Q: What does DFT-PBEsol give for Pb1 Sb4 Sn1 Zn2 (I-4)?
A: The density of electronic states g(E) within roughly 0.2 eV on either side of the Fermi level is 0.091 states/eV per atom.

Q: What does DFT (LDA) give for Ag5Sn (C2) (-1% biaxial strain in the (100) plane)?
A: The density of electronic states g(E) within roughly 0.2 eV on either side of the Fermi level is 0.280 states/eV per atom, the strain energy is 1.505 meV per atom and the mean in-plane stress (negative in compression) is -1.468 GPa.